First-principles data

compound & symmetry & case & experiment & theory & remark & result \\
\hline
CaBi2S2O2 & Cm & - & - & r2SCAN & - & average high-frequency dielectric constant 5.849; n_∞ (orientational average) 2.419 \\
RbCsAg3AuSb2 & Cm & - & - & N12 & doubtful & average high-frequency dielectric constant 10.75; n_∞ (orientational average) 3.278 \\
ordered BaGaAlSe3.5S0.5 & Cm & - & - & r2SCAN & - & average high-frequency dielectric constant 4.974; n_∞ (orientational average) 2.230 \\
CdZn5STe4Se & Cm & - & - & PBEsol & doubtful & average high-frequency dielectric constant 8.362; n_∞ (orientational average) 2.892 \\
CuCdVO4 & Cmcm & - & - & r2SCAN & doubtful & average high-frequency dielectric constant 5.833; n_∞ (orientational average) 2.415 \\
ZnAlAsO & Pca21 & - & - & r2SCAN & doubtful & average high-frequency dielectric constant 7.425; n_∞ (orientational average) 2.725 \\
Mg3Hf2ZrO9 & Cmmm & - & - & PBEsol & doubtful & average high-frequency dielectric constant 4.628; n_∞ (orientational average) 2.151 \\
Sr3La4O9 & R32 & - & - & r2SCAN+D4 & - & average high-frequency dielectric constant 3.803; n_∞ (orientational average) 1.950; n_e − n_o -0.004 \\
Na2MgZrSe4 & P2/m & +1% biaxial strain in the (010) plane, other dimensions held & - & PBEsol & doubtful & average high-frequency dielectric constant 8.071; n_∞ (orientational average) 2.841 \\
ordered Mg0.5Cd0.5S0.25Te0.75 & Cm & (001) in-plane biaxial strain of -1.2% & - & PBEsol & doubtful & average high-frequency dielectric constant 6.636; n_∞ (orientational average) 2.576 \\
chalcopyrite copper aluminum telluride & - & - & refractive index = 3.3 (chalcopyrite) & r2SCAN+D3(BJ) & - & average high-frequency dielectric constant 8.555; n_∞ (orientational average) 2.925 \\
ordered Rb0.5Na0.5ZnSb & P-3m1 & - & - & PBEsol & doubtful & average high-frequency dielectric constant 15.55; lattice thermal conductivity at 300 K, averaged over x, y and z 1.541 W/(m K); phonon thermal conductivity κ_ph in the plane normal to c at 300 K 2.100 W/(m K); phonon thermal conductivity along the c-axis at 300 K 0.424 W/(m K); mean phonon thermal conductivity κ_ph at 300 K, excluding phonon-isotope scattering 1.554 W/(m K); n_∞ (orientational average) 3.943 \\